Calculations on a film of hexagonal SrAg5(0001) on monoclinic AlGa3N4(010) [wurtzite (11-20)] with r2SCAN+rVV10 (remark: this method failed a lab check: work of separation) yield a work of separation of 1.37 J/m².
With r2SCAN+rVV10, we obtain for a film of tetragonal TaMoN(001) on tetragonal zinc gallium telluride (100) (remark: this method failed a lab check: work of separation) a work of separation of 0.750 J/m².
With a dielectric-dependent hybrid with spin–orbit coupling, we obtain for the interface of lanthanum scandate with PbZrxSn1−xO3 (x = 0.75) on a (001) PrScO3 substrate (remark: this method failed a lab check: barrier for electrons) an electron barrier from the first layer into the second of -2.60 eV.
Calculations on Fm-3m CdF2(110) on P3221 SiO2(10-10) with r2SCAN+rVV10 yield a shortest distance across of 1.60 Å.
Calculations on a film of orthorhombic platinum dioxide (010) on c-BN(110) with r2SCAN+rVV10 yield a work of separation of 1.96 J/m², a shortest distance across of 1.43 Å and an interface dipole of 0.951 eV.
Calculations on a film of rock-salt erbium arsenide (100) on cubic scandium arsenide (100) with r2SCAN+rVV10 yield a work of separation of 0.783 J/m², a shortest distance across of 2.80 Å and a contact potential of -0.244 eV.
Calculations on a film of tetragonal BaCu2O2(001) on cubic barium stannate (100) with r2SCAN+rVV10 yield a work of separation of 2.57 J/m², a shortest distance across of 2.00 Å and an interface dipole of -0.846 eV.
With HSE06 with spin–orbit coupling, we obtain for the interface of InxGa1−xAs (x = 0.625) with InxAl1−xAs (x = 0.625) on a (001) In0.625Ga0.375As substrate an electron barrier from the first layer into the second of 0.431 eV, a hole barrier from the first layer into the second of 0.184 eV, a computed first layer's gap of 0.520 eV and a computed second layer's gap of 1.14 eV.
With HSE06 with spin–orbit coupling, we obtain for the interface of Si1−xGex (x = 0.46875) with silicon on a (001) Ge substrate an electron barrier from the first layer into the second of -0.399 eV, a hole barrier from the first layer into the second of 0.222 eV, a computed first layer's gap of 0.646 eV and a computed second layer's gap of 0.469 eV.
With r2SCAN+rVV10 with HSE06 band edges, we obtain for R-3m CdCN2(11-20) on P63mc ZnO(11-20) a valence offset (film less substrate) of 0.231 eV and a conduction offset (film less substrate) of 1.31 eV.
Calculations on a film of bcc sodium(100) on tetragonal zirconium silicon selenide (001) with r2SCAN+rVV10 yield a work of separation of 0.782 J/m², a shortest distance across of 2.81 Å and a contact potential of -2.28 eV.
Calculations on W on CdTe(110) with r2SCAN with HSE06 band edges (remark: this method failed a lab check: a barrier's change between two contacts on one III–V crystal; this method failed a lab check: a barrier's change between two nitrides or other such compounds on Si or Ge) yield an electron barrier of -0.241 eV and a hole barrier of 1.48 eV. As measured, W on CdTe has a Schottky barrier for holes of 1.05 eV.
With r2SCAN, we obtain for GaCdON (Pca2_1, No. 29) a shear modulus of 53 GPa and a Young's modulus of 143 GPa.
Calculations on a film of cubic ruthenium aluminide (110) on orthorhombic Si2CN4(100) with r2SCAN+rVV10 (remark: this method failed a lab check: work of separation) yield a work of separation of 1.71 J/m².
With r2SCAN+rVV10 with HSE06 band edges, we obtain for the tetragonal tellurium dioxide (100)/hexagonal magnesium telluride (10-10) interface a valence offset (film less substrate) of -1.68 eV and a conduction offset (film less substrate) of -0.670 eV.
Calculations on orthorhombic Ba3P4(110) with a monoclinic Co2Al9(001) overlayer with r2SCAN+rVV10 with HSE06 band edges (remark: this method failed a lab check: a barrier's change between two metals on one substrate) yield an electron barrier of 0.205 eV and a hole barrier of 0.865 eV.